CH₂C(C)C(C)CH/Ru(101̄1); rev-vdW-DF2; adsorbate net charge from Bader charge analysis -1.55 e; work function change upon adsorption at one adsorbate per 0.93 nm² -0.33 eV; maximum harmonic vibrational wavenumber of the adsorbate 3032 cm-1
WF6 adsorbed on bare Mo(110), coverage 0.89 per nm², intact; r2SCAN+rVV10 (remark: partly dissociated, with a bond stretched by over 18%; at best metastable, as a reacted form is lower in r2SCAN+rVV10); Q_Bader(adsorbate), net -1.96 e; Δφ upon adsorption 0.73 eV
MoCl₅/a-SiO₂ (2.1 OSiMe3 nm⁻², 2.1 OH nm⁻²), molecularly adsorbed at 0.69 per nm²; r2SCAN+rVV10 (remark: distant slab atoms move, so it may depend on the cell's size; one small patch, and a learned potential made the glass; the surface is metastable, as it has a lower form); Q_Bader(adsorbate), net -0.08 e; vacuum level shift upon adsorption 0.34 eV; unsigned net spin moment of the adsorbate by Hirshfeld population analysis 0.99 μ_B